ωB97M(2)//PBE0-D3(BJ) predicts that the gas-phase reaction SiHMe(OEt)2 + H2O → SiMe(OH)(OEt)2 + H2 has a molar enthalpy of reaction, Δ_rH_m, at 298 K of -107.3 kJ mol⁻¹.